Calculated properties

Formula  Theory  Remark  298 K reaction enthalpy [kJ mol⁻¹]
oxidative addition reaction Pt(CH3)2(CO)2 + HBr → PtH(CH3)2Br(CO)2 in the gas phase  PW6B95-D3(BJ)//ωB97X-D3(BJ)  the same calculation in ωB97M-V missed its lab check on transition metals' reaction enthalpies; the path may end in a higher isomer of the product  5.4